Calculated properties

At the RPBE//r2SCAN+rVV10 level, α-quartz SiO2(10-10) with 7.6 vicinal silanols per nm², after adsorbing 1.5 HF per nm² (1.31 nm² cell) shows a surface-modification-induced change in vacuum level relative to the electrostatic potential at the slab center of 0.05 eV.
According to HSE06 on r2SCAN geometries, an O atom (bonded to 3 Ga at 1.83 to 1.85 Å) in amorphous Ga$_{2}$O$_{3}$ (defect-free, quenched sample 8) (remark: such values missed their lab check; a learned potential made the glass) has an oxygen-17 quadrupolar coupling C_Q of 5.36 MHz.
According to rev-vdW-DF2, the reaction AlH3(N(CH3)3)* → AlH2(N(CH3)3)* + H* on Al-terminated Al3Ta(110) precovered with 7.2 Cl per nm² (1.4 nm² cell) (remark: this method missed its lab check on clean surfaces' barriers; the layer has a lower arrangement that the search missed; the surface itself rearranges; may include a further rebuilding of the surface) has an E$_{TS}$ − E(gas-phase reactant) of -1.51 eV.
According to LAK on r2SCAN geometries, an O atom (bonded to 4 Zn; 3.15 Å from the defect) at an O vacancy holding one H (charge +1; as H on metal; the missing O was bonded to 4 Zn; nearest metals Zn at 1.9 Å, Zn at 2.0 Å, Zn at 2.2 Å, Zn at 2.3 Å and Zn at 2.7 Å) in amorphous In-Zn-O with In:Zn = 1:5 (remark: such values missed their lab check; a learned potential made the glass) has an oxygen-17 quadrupolar coupling C_Q of 2.98 MHz.
At the DD-PBE0 on HSE06 geometries level, Al on Zr's site next to La on Hf's site in HfZrO4 (space group Pc) (polar orthorhombic phase, Hf and Zr in alternate (001) planes, charge -1, spin 1/2, about C1 symmetry, nucleus: Al with 5 O at 1.84 to 1.99 Å, part of the defect, 1.88 Å from the atom with the most spin) (remark: this charge is never the stable one) shows a ²⁷Al quadrupolar coupling constant of 3.76 MHz and a spin-up minus spin-down electron count in the atom's Voronoi cell of -0.005 electrons.
According to HSE, Be on C's site next to Si on C's site in C (space group Fd-3m) (in its lowest form at each charge) has a hydrostatic strain-induced shift in formation energy for charge state q = 0 at ΔV/V = -1.5% of 378 meV, a hydrostatic strain-induced shift in formation energy for charge state q = 0 at ΔV/V = +1.5% of -376 meV, a formation energy shift for q = 0 under -2% in-plane biaxial strain on (001), energetically preferred orientation of 852 meV, a formation energy shift for q = 0 under +2% in-plane biaxial strain on (001), energetically preferred orientation of -919 meV, a strain-induced shift in formation energy for the lowest-energy defect orientation, uniaxial stress along [110], -1% strain, q = 0 of 80 meV and a strain-induced shift in formation energy for the lowest-energy defect orientation, uniaxial stress along [110], +1% strain, q = 0 of -344 meV.
At the CCSD(T)//ωB97X-D3(BJ) level, the gas-phase dissociative electron attachment e⁻ + Hdmamp → CH3C(CH2)(CH3)OH⁻ + NMe2 (parent molecule: 1-dimethylamino-2-methyl-2-propanol) (remark: not checked against measurements) shows a thermochemical threshold at 0 K of 2.75 eV.
According to HSE, Pt incorporated on the Si sublattice in 3C-SiC (space group F$\bar{4}$3m, no. 216) (3C polytype, charge -1, spin 3/2, about Td symmetry, nucleus: C with 4 Si at 1.89 Å, 5.66 Å from the atom with the most spin, mean of 12 alike) has a smallest-magnitude principal value of the ¹³C hyperfine tensor of 0.27 MHz, a ¹³C hyperfine tensor eigenvalue with the second-largest absolute value of 0.30 MHz, a ¹³C hyperfine tensor eigenvalue with the largest absolute value of 0.64 MHz and a part of the ¹³C hyperfine constant a$_{iso}$ due to core-electron spin polarization of 0.01 MHz.